Computed values

Formula  Space group  Case  measured  Method  Heat of formation [eV atom⁻¹]
tetragonal MnNiRhAl2  I4mm  -  -  r²SCAN  -0.67
orthorhombic Ba2RuO4(O2)  Pbcm  -  -  r²SCAN  -1.82
Al2TeSe  P63mc  -  -  r²SCAN+rVV10  -0.59
tetragonal Mn2TiO6  P4_2/mnm  -  -  r²SCAN+U  -2.31
tetragonal NbBi4  P4/mcc  -  -  r²SCAN+rVV10  -0.01
tetragonal Lu2BeO4  I-42d  -  -  r²SCAN  -3.49
monoclinic HfInBiSe  P2  -  -  r²SCAN+rVV10  -0.65
orthorhombic VNi3P3  Cmcm  -  -  r²SCAN+rVV10  -0.58
orthorhombic LaSn3Si3  Cmc2_1  -  -  r²SCAN  -0.07
orthorhombic SrCuMn2O5  Cmcm  -  -  r²SCAN+U  -1.93
trigonal Na7CaTi8Te16  P-3m1  -  -  r²SCAN  -1.02
monoclinic Ca5Pm7Tl2Sn2N4  P2/m  -  -  r²SCAN  -1.06
tetragonal InMoN2  P4_2/mmc  -  -  r²SCAN  -0.03
ZnSiO3  R-3  -  ZnSiO3 (phase not stated): formation enthalpy = -1260 kJ/mol (298 K)  r²SCAN  -2.38
trigonal YAlAs2  P3m1  -  -  r²SCAN+rVV10  -1.19
Hf3WN6  R-3  no spin  -  r²SCAN  -1.47